Sc3AlIn2F14 (Imm2) / N12-SX / computed lowest direct bandgap: 4.696 eV / median optical transition energy: 10.04 eV
SnW3S7Te (P3m1) / r2SCAN+D3(BJ) (remark: doubtful: the gap is so narrow that the bands may be crossed or inverted) / computed lowest direct bandgap: 0.532 eV
C22H12S2 (P21), at 2 GPa / r2SCAN+D4 / computed lowest direct bandgap: 1.569 eV
Mg3Sn3Se2Te4 (C2/m) / r²SCAN / computed lowest direct bandgap: 0.687 eV
C5H13Cl3N2Cd (P21), in the unit cell of C5H13Cl3N2Zn / r2SCAN+D3(BJ) / computed lowest direct bandgap: 5.061 eV
Na5HCl4 (I4/mmm) / HSE / computed lowest direct bandgap: 5.722 eV
C20H10N2 (P-1), at 3 GPa / HSE06+D3(BJ) / computed lowest direct bandgap: 1.265 eV / hole effective mass (harmonic mean over directions): 2.097 m_0
Mg2Al3GaO8 (R-3m) / GGA-PBEsol / computed lowest direct bandgap: 4.512 eV